Simulation summary

- InGaAl4As6 (Pm): DD-PBE0 theoretical maximum gap around the Fermi energy 1.652 eV, theoretical ε(lowest unoccupied) − ε(highest occupied) 1.652 eV
- Ba4Zr3O10 (I4/mmm), cesium-for-barium substitution (9-fold site), 1 in 8: r2SCAN+rVV10 theoretical maximum gap around the Fermi energy 3.503 eV, theoretical ε(lowest unoccupied) − ε(highest occupied) 0.000 eV
- CsPS3 (Immm), neutral S vacancy (4-fold site), 40-atom cell: DFT (PBEsol) theoretical maximum gap around the Fermi energy 1.819 eV, theoretical ε(lowest unoccupied) − ε(highest occupied) 1.819 eV
- Ca2MnO3 (P-3m1): HSE06 hybrid DFT theoretical maximum gap around the Fermi energy 3.601 eV, theoretical ε(lowest unoccupied) − ε(highest occupied) 3.601 eV, largest atomic spin magnetic moment 4.572 μB
- Ga2Se2Te (I4_1md), tin-for-tellurium substitution, 1 in 8: DD-r2SCANH+SOC theoretical maximum gap around the Fermi energy 1.710 eV, theoretical ε(lowest unoccupied) − ε(highest occupied) 1.710 eV
- CaSn2Br6 (C2/m), silver-for-tin substitution, 1 in 6: DFT-LDA theoretical maximum gap around the Fermi energy 2.208 eV, theoretical ε(lowest unoccupied) − ε(highest occupied) 0.000 eV
- CaMg2S3 (P-3m1): DFT-LDA theoretical maximum gap around the Fermi energy 2.852 eV, theoretical ε(lowest unoccupied) − ε(highest occupied) 2.852 eV
- Ge2N2O (Cmc2_1), selenium-for-nitrogen substitution, 1 in 16: DFT (PBEsol) theoretical maximum gap around the Fermi energy 2.125 eV, theoretical ε(lowest unoccupied) − ε(highest occupied) 0.000 eV